DFT results

r2SCAN gives the O–N complex (O_C–N_C) in 4H-SiC (4H polytype, +1 charge state, C1 symmetry) an average distance between the defect O atom and 3 neighboring Si atoms of 1.804 Å, an average distance between the defect N atom and 3 neighboring Si atoms of 1.812 Å and a total magnetic moment (spin contribution) of 0 μB.